{"compound": "monoclinic Zn2Ba4PNAs2", "space_group": "Pm", "system": "(001) in-plane biaxial strain of -1%", "method": "GW (G0W0 from HSE06)", "remark": "doubtful: the step to a band edge, which was taken from another method's bands, may not hold here", "calculated band gap [eV]": 1.22}